Simulation summary

the gas-phase protolysis WO2Cl2 + CH3C(O)OH → WO2(CH3C(O)O)Cl + HCl by ωB97X-D3(BJ) -> W-O bond length in the first product (bond formed by the reaction) 2.11 Å, Mayer bond order between the newly bonded W and O atoms in the first product 1.08, Hirshfeld partial charge on the W atom of the first product 0.80 e, r(H–Cl) for the bond formed in the second product 1.28 Å, Mayer bond order (MBO) of the newly formed H–Cl bond in the second product 0.99